DFT results

* cubic CZr: GGA-PBE density of states within about 0.2 eV of the Fermi energy 0.153 states/eV per atom, average Fermi velocity 5.615 10⁵ m/s
* orthorhombic PtSi, +3% shear strain between [001] and [100]: r²SCAN density of states within about 0.2 eV of the Fermi energy 0.221 states/eV per atom
* BaCoCuO₅Y (space group P4mm, #99): GGA-PBEsol (remark: doubtful) density of states within about 0.2 eV of the Fermi energy 0.390 states/eV per atom, spin polarization near the Fermi level -32.60 %
* NiAs-type FeS (space group P6₃/mmc, #194), on the lattice of FeSe: GGA-PBEsol density of states within about 0.2 eV of the Fermi energy 1.282 states/eV per atom, spin polarization near the Fermi level -42.38 %, largest single-site spin moment (m_max) 2.875 μB; vs expt.: unstrained FeS (NiAs type, P63/mmc): ordered moment = 4 μB (for Fe)
* PbSrHfNbO6 (space group F-43m): GGA-PBEsol density of states within about 0.2 eV of the Fermi energy 0.336 states/eV per atom
* Ni₃Sb (space group R-3m, #166), on the lattice of Ni3Ru: GGA-PBEsol density of states within about 0.2 eV of the Fermi energy 1.310 states/eV per atom, average Fermi velocity 2.349 10⁵ m/s, spin polarization near the Fermi level -49.94 %, largest single-site spin moment (m_max) 0.476 μB
* CuO₄Sn₃ (space group P4mm, #99), -0.8% biaxial strain in the (001) plane: PBE+D3(BJ) density of states within about 0.2 eV of the Fermi energy 0.211 states/eV per atom, E_strained − E_unstrained 1.379 meV per atom, mean in-plane stress σ_∥ (positive = tensile) -1.590 GPa
* Ba₂MnNiO₆ (space group P4/mmm, #123): revPBE density of states within about 0.2 eV of the Fermi energy 0.962 states/eV per atom, spin polarization near the Fermi level -0.44 %, largest single-site spin moment (m_max) 2.383 μB
* C₂MoSi (space group P6₃mc, #186), at 5 GPa: r²SCAN density of states within about 0.2 eV of the Fermi energy 0.399 states/eV per atom
* BiHgO₂ (space group P6₃/mmc, #194), at 3 GPa: GGA-PBE density of states within about 0.2 eV of the Fermi energy 0.559 states/eV per atom
* Hg₂Pb₃Te₅ (space group C2/m, #12), +2.4% biaxial strain in the (100) plane, other dimensions held: GGA-PBEsol density of states within about 0.2 eV of the Fermi energy 0.308 states/eV per atom, E_strained − E_unstrained 10.76 meV per atom, mean in-plane stress σ_∥ (positive = tensile) 2.227 GPa
* Fe₃Ni₂ (space group C2/m, #12), +2.4% biaxial strain in the (100) plane: r²SCAN (remark: doubtful: the cells may differ in a second way, such as a distortion that only some of them made, so their differences needn't come from the stated change) density of states within about 0.2 eV of the Fermi energy 0.714 states/eV per atom, spin polarization near the Fermi level -63.30 %
* PbSi₇ (space group Pm, #6), on the lattice of GeSi7: GGA-PBEsol density of states within about 0.2 eV of the Fermi energy 0.102 states/eV per atom
* HfO₆PbTi₂ (space group R32, #155): AM05 density of states within about 0.2 eV of the Fermi energy 0.502 states/eV per atom, spin polarization near the Fermi level 31.59 %, largest single-site spin moment (m_max) 0.551 μB
* ordered W₀.₅Mo₀.₅Ge₀.₅Si₁.₅ (space group Amm2, #38): PBEsol+SOC density of states within about 0.2 eV of the Fermi energy 0.100 states/eV per atom
* AuInO2 (space group R-3m): PBEsol+D3(BJ) density of states within about 0.2 eV of the Fermi energy 0.168 states/eV per atom, average Fermi velocity 1.885 10⁵ m/s
* Au₂BiCoIn (space group P3m1, #156), on the lattice of CoAu2InSb: WC density of states within about 0.2 eV of the Fermi energy 1.022 states/eV per atom, spin polarization near the Fermi level -60.29 %, largest single-site spin moment (m_max) 1.681 μB
* NiW (space group P4/mmm, #123), +1.6% biaxial strain in the (001) plane, other dimensions held: LDA density of states within about 0.2 eV of the Fermi energy 0.866 states/eV per atom, average Fermi velocity 4.250 10⁵ m/s, E_strained − E_unstrained 15.24 meV per atom, mean in-plane stress σ_∥ (positive = tensile) 11.71 GPa
* LiHgB2C2 (space group P-3m1): GGA-PBE density of states within about 0.2 eV of the Fermi energy 0.234 states/eV per atom
* ordered ReS₁.₅Se₀.₅, nanosheet, on the lattice of W2S3Se: PBEsol+SOC density of states within about 0.2 eV of the Fermi energy 0.331 states/eV per atom
* Au₂In₃Sn (space group R3m, #160), +1.5% uniaxial strain along [1-100], other dimensions held: PBE+D3(BJ) density of states within about 0.2 eV of the Fermi energy 0.359 states/eV per atom
* Ca₂MnO₆V (space group P4/mmm, #123): GGA-PBEsol density of states within about 0.2 eV of the Fermi energy 0.196 states/eV per atom, spin polarization near the Fermi level -27.97 %
* TaZn2 (space group Cmmm): PW91 density of states within about 0.2 eV of the Fermi energy 0.289 states/eV per atom
* C₃NbTa₂V (space group R3m, #160), at 10 GPa: GGA-PBE density of states within about 0.2 eV of the Fermi energy 0.424 states/eV per atom